Task: estimate the PBE result for AgAl5 [P2/m].
Answer: average of the 12 shortest interatomic distances from the Ag site 2.881 Å

Q: What does r²SCAN give for Ga2AgLi [P2/m, monoclinic]?
A: The average of the 12 shortest interatomic distances from the Ag site is 2.843 Å.